Calculated properties

Task: estimate the transition-state theory on ωB97M-V//r2SCAN+rVV10 result for the reaction C2H5S* + H2O → EtSH + OH* at a full inhibitor layer of ethanethiol (bound by EtSH + OH* → C2H5S* + H2O; 3.3 per nm²) on amorphous HfO2 with 6.7 OH per 100 Å² of surface (1.19 nm² slab cell, gas phase at 10 Pa) (remark: r2SCAN+rVV10 missed its lab check on layers' densities and losses; one patch of a glass that a learned potential made; the reference surface relaxed to a lower form).
Answer: Arrhenius activation energy for product desorption into the gas phase at 250 °C 0.63 eV and log10 k_des (k_des in s⁻¹) for the gaseous product at 250 °C 11.1

Q: What does RPBE//r2SCAN+rVV10 give for the reaction C2F3O2* + H2 → CF3COOH + H* at a full inhibitor layer of CF3COOH (bound by CF3COOH → C2O2F3* + ½ H2; 5.6 per nm²) on bare TiN(100) surface (1.78 nm² periodic slab model) (remark: r2SCAN+rVV10 missed its lab check on layers' densities and losses; a higher saddle may lie on the way)?
A: The ΔE‡ (from the adsorbed state) is 1.87 eV and the energy of the transition state with respect to the separated reactants is 1.86 eV.

Q: What does optB88-vdW//r2SCAN+rVV10 give for the reaction TaCl5 → TaCl4* + Cl* at a full inhibitor layer of aniline (bound by aniline → C6H6N* + ½ H2; 2.7 per nm²) on bare W(110) surface (1.48 nm² periodic slab model) (remark: not checked against measurements; an unconfirmed saddle)?
A: The energy of the transition state with respect to the separated reactants is -1.10 eV, the ΔE‡ (from the adsorbed state) is 0.14 eV and the ΔE‡ shift of the TS level by the inhibitor (inhibited − uninhibited, best site on each) is 2.73 eV.

Task: estimate the r2SCAN+rVV10 result for tris(acetylacetonato)ruthenium adsorbed on a full inhibitor layer of bis(dimethylamino)dimethylsilane (bound by SiMe2(NMe2)2 → SiC6H17N2* + ½ H2; 1.9 per nm²) on bare Ru(0001) surface (1.57 nm² periodic slab model).
Answer: d_min(H_molecule–Ru_surface) 2.77 angstrom, z(Ru, precursor) − z(top heavy atom, undisturbed layer) 1.7 angstrom and net Bader charge on the adsorbed molecule -0.31 e

Q: What does transition-state theory on r2SCAN+rVV10 give for the reaction SiC4H11* → C4H9* + SiH* + H* at a full inhibitor layer of butylsilane (bound by SiH3(nBu) → SiC4H11* + ½ H2; 6.1 per nm²) on bare Cu(111) surface (1.48 nm² periodic slab model) (remark: this method missed its lab check on layers' densities and losses; a higher saddle may lie on the way; a surface atom is also pulled from its site; with estimated vibrations)?
A: The forward Arrhenius activation energy at 250 °C is 2.24 eV, the log10(A/s⁻¹) for the forward reaction at 250 °C is 12.9, the log10 of the first-order rate constant of the forward reaction in s⁻¹ at 250 °C is -8.6 and the log10(forward TOF / s⁻¹) at 250 °C, without the back reaction is -8.6.

Task: estimate the transition-state theory on optB88-vdW//r2SCAN+rVV10 result for the reaction O-H* + Hf(NMe2)4 → O-Hf(NMe2)3* + HNMe2 (Hf(NMe2)4 = tetrakis(dimethylamido)hafnium) at a full inhibitor layer of 3-hexyne (bound by hexyne + H* → C6H11*; 2.7 per nm²), less one molecule per cell, on amorphous MoO3 with 4.1 × 10¹⁴ OH/cm² (model of Mo native oxide) (1.46 nm² slab cell, gas phase at 10 Pa) (remark: not checked against measurements; a surface atom is drawn up, over an unknown barrier; one patch of a glass that a learned potential made; with estimated vibrations).
Answer: Arrhenius activation energy for product desorption into the gas phase at 250 °C 0.64 eV and log10 k_des (k_des in s⁻¹) for the gaseous product at 250 °C 12.6

Task: estimate the transition-state theory on r2SCAN+rVV10 (no better than guessing on published processes) result for the initial uptake of methoxo(methyl)bis(methylcyclopentadienyl)hafnium with no inhibitor on bare NiAl(110) versus amorphous SiO2 with 4.1 OH per nm² (precursor at 10 Pa) (remark: this method missed its lab check on sticking probabilities; first steps on ideal surfaces, not a film's selectivity; one patch of a glass that a learned potential made; the reference surface relaxed to a lower form; the slab has a lower form; this approach missed its lab check on selectivity; uptake on NiAl(110) may be too high).
Answer: log10 of the uptake rate on NiAl(110) over that on SiO2 at 150 °C -3.9, log10 of the uptake rate on NiAl(110) over that on SiO2 at 250 °C -3.8 and log10 of the uptake rate on NiAl(110) over that on SiO2 at 350 °C -3.2

Q: What does transition-state theory on r2SCAN+rVV10 give for trimethylgallium adsorbed on a full inhibitor layer of (dimethylamino)trimethylsilane (bound by SiMe3(NMe2) + H* → SiC3H9* + C2H7N; 2.8 per nm²), less one molecule per cell, on amorphous SiO2 with 4.1 OH per 100 Å² of surface (1.45 nm² slab cell, gas phase at 10 Pa) (remark: not checked against measurements; one patch of a glass that a learned potential made; the slab has a lower form; with estimated vibrations)?
A: The common logarithm of the fraction of sites occupied by the intact molecule at equilibrium at 250 °C, disregarding reactions is -8.8.

Task: estimate the transition-state theory on r2SCAN+rVV10 result for the reaction GeCl4 → GeCl3* + Cl* (with one of the surface's OH pulled off it and onto the Ge, so that the unit has no bond to the surface) on amorphous Al2O3 with 7.2 OH per 100 Å² of surface (1.11 nm² slab cell, gas phase at 10 Pa) (remark: this method missed its lab check on sticking probabilities; a lower path may exist; includes a surface proton's move; one patch of a glass that a learned potential made; the saddle may be that of another motion; the slab has a lower form; with estimated vibrations).
Answer: log10 of the attempt frequency for reaction from the adsorbed state in s⁻¹ at 250 °C 12.5 and log10 of the forward rate constant from the adsorbed state (s⁻¹) at 250 °C 4.8

Q: What does transition-state theory on optB88-vdW//r2SCAN+rVV10 give for HfCl4 adsorbed on a full inhibitor layer of bis(dimethylamino)dimethylsilane (bound by SiMe2(NMe2)2 + H* → SiC4H12N* + C2H7N; 1.4 per nm²), less one molecule per cell, on Cu2O(100) slab with 5.6 bridge-bonded OH per nm² (native Cu oxide model) (1.43 nm² periodic slab model) (remark: not checked against measurements; with estimated vibrations)?
A: The Arrhenius desorption activation energy of the intact molecule at 250 °C is 1.61 eV, the log10 of the first-order rate constant for molecular desorption in s⁻¹ at 150 °C is -2.2, the log10 of the first-order rate constant for molecular desorption in s⁻¹ at 250 °C is 1.5 and the log10 of the first-order rate constant for molecular desorption in s⁻¹ at 350 °C is 4.0.

Task: estimate the transition-state theory on optB88-vdW//r2SCAN+rVV10 result for the reaction C4H7O* → C3H7* + CO* at a full inhibitor layer of butanal (bound by butanal → C4H7O* + H*; 3.8 per nm²) on bare (001) face of TiSi2 in the C54 structure (Strukturbericht notation) (1.57 nm² periodic slab model) (remark: r2SCAN+rVV10 missed its lab check on layers' densities and losses; the product can fall back, so it assumes a further step that takes 1 s; the products may lie far above their lowest places; the slab has a lower form; with estimated vibrations).
Answer: base-10 logarithm of the per-site net rate in s⁻¹ at 150 °C, assuming no competing reactions -13.0, base-10 logarithm of the per-site net rate in s⁻¹ at 250 °C, assuming no competing reactions -10.5, base-10 logarithm of the per-site net rate in s⁻¹ at 350 °C, assuming no competing reactions -8.8 and base-10 logarithm of the per-site net rate in s⁻¹ at 450 °C, assuming no competing reactions -7.6

Q: What does transition-state theory on r2SCAN+rVV10 give for the reaction HfCl4 → HfCl3* + Cl* at a full inhibitor layer of aniline (bound by aniline → C6H6N* + ½ H2; 3.9 per nm²), less one molecule per cell, on molybdenum (110) surface with an ordered (2×1) oxygen adlayer in three-fold hollows at half-monolayer coverage (1.82 nm² slab cell, gas phase at 10 Pa) (remark: not checked against measurements; from a constrained structure, not a true saddle; the top may be a constrained point on the way into the layer; with estimated vibrations)?
A: The E_a(from adsorbed state, 250 °C) in the Arrhenius rate law is 0.54 eV, the log10 of the attempt frequency for reaction from the adsorbed state in s⁻¹ at 250 °C is 12.1, the log10 of the forward rate constant from the adsorbed state (s⁻¹) at 250 °C is 6.9, the base-10 logarithm of the reverse rate coefficient in s⁻¹ at 250 °C is 2.3 and the log10(forward TOF / s⁻¹) at 250 °C, without the back reaction is -0.1.

Q: What does HSE06-D3(BJ)//r2SCAN+rVV10 give for RuO4 adsorbed on Si(100)-(2×1) with one Si–OH and one Si–H per dimer and all Si–OH sites along the same edge of the row (1.18 nm² periodic slab model) (remark: not checked against measurements; a lower, reacted state exists; an electron probably moves on adsorption)?
A: The molecular adsorption energy (negative if bound) is -0.90 eV.

Q: What does r2SCAN+rVV10 give for H2 adsorbed on wurtzite CoO(0001) with 5.7 bridging OH per nm² (a model of cobalt's native oxide), carrying the product of O-H* + Mo(NMe2)4 → O-Mo(NMe2)3* + HNMe2 (1.40 nm² cell) (remark: the precursor's own reaction is doubtful; the reference surface relaxed to a lower form)?
A: The difference in cell dipole moment, after minus before adsorption (positive if its positive end points outward) is -0.01 e Å, the ZPE correction to E_ads is 0.07 eV and the adsorption entropy ΔS_ads at 250 °C and 1 bar, harmonic approximation is -83 J/(mol K).

Q: What does transition-state theory on optB88-vdW//r2SCAN+rVV10 give for the reaction NH2* + OctPO3H2 → C8H18O3P* + NH3 (OctPO3H2 = octylphosphonic acid) on amorphous Si3N4 surface with 4.3 NH2 nm⁻² and 4.3 NH nm⁻² (2.33 nm² slab cell, gas phase at 10 Pa) (remark: r2SCAN+rVV10 missed its lab check on sticking probabilities; its edge-sharing tetrahedra may be unusually reactive; one patch of a glass that a learned potential made; the slab has a lower form)?
A: The log10 of the forward rate constant from the adsorbed state (s⁻¹) at 250 °C is 5.0.